DFT results

compound; observed; theory; mean density of states in a window of roughly ±0.2 eV centred on EF [states/eV per atom]; Hill-averaged shear modulus GH [GPa]; Young's modulus (Voigt–Reuss–Hill average) [GPa]; elastic stiffness coefficient c11 [GPa]; elastic stiffness coefficient c12 [GPa]; elastic stiffness coefficient c44 [GPa]
cubic perovskite BaMoO3; shear modulus = 94 GPa (cubic perovskite); DFT-PBE; 0.400; 87.04; 224.3; 291.9; 119.2; 87.50